According to PBE, the (10-10) surface of AgTiGe [P-62m] (17.5 Å film) has a net magnetic moment μ of 0.1 μB/atom. At the PBEsol level, a neutral oxygen vacancy (site 3 of 4) in ordered Hf0.25Ti0.75O2 [P-4m2] (periodic cell with 48 atoms) shows a mean outward relaxation of the nearest neighbours around the defect of 0.053 Å and a largest atomic shift in the host crystal of 0.206 Å.